Formula	Space group	Case	lab value	Theory	Result
O12Si3Sn2Zr	P1	-	-	PBEsol	ρ 3.769 g/cm3; mean nearest-neighbor separation 1.714 Å; a-axis length 5.148 Å; b 5.671 Å; length of lattice vector c 9.299 Å; avg. NN distance at the Sn site (4 neighbors) 1.957 Å
AlO3V	R3c	spins alternating (0001) planes	-	PBE	ρ 4.390 g/cm3; mean nearest-neighbor separation 1.901 Å
AsFeSi	F-43m	-	-	PBEsol	ρ 6.319 g/cm3; mean nearest-neighbor separation 2.384 Å; a-axis length 5.507 Å; avg. NN distance at the Fe site (8 neighbors) 2.384 Å
rock-salt BaS	Fm-3m	+1.5% biaxial strain in the (001) plane	unstrained BaS (Fm-3m): density 4.25 g/cm³	PBEsol	ρ 4.261 g/cm3; mean nearest-neighbor separation 3.166 Å; shortest S–neighbor distance in the first coordination shell 3.166 Å; longest S bond length in the first coordination shell 3.229 Å; (001) out-of-plane strain -0.467 %
MgZnSe2	P3m1	-	-	PBE	ρ 4.064 g/cm3; mean nearest-neighbor separation 2.514 Å; a-axis length 4.148 Å; length of lattice vector c 6.790 Å; avg. NN distance at the Se site (4 neighbors) 2.542 Å
PbTi2SnS6	P4/mmm	-	-	PBE	ρ 4.732 g/cm3; mean nearest-neighbor separation 2.572 Å; a-axis length 4.759 Å; length of lattice vector c 9.513 Å; avg. NN distance at the S site (2 neighbors) 2.379 Å
HfO6Pb2Zr	I4mm	-	-	PBEsol	ρ 9.114 g/cm3; mean nearest-neighbor separation 2.130 Å; a-axis length 5.811 Å; length of lattice vector c 8.419 Å; avg. NN distance at the Zr site (6 neighbors) 2.095 Å
GePdPtSi	Pm	-	-	PBEsol	ρ 10.84 g/cm3; mean nearest-neighbor separation 2.461 Å; a-axis length 5.692 Å; b 3.571 Å; length of lattice vector c 6.065 Å; conventional unit-cell parameter β 90.02 deg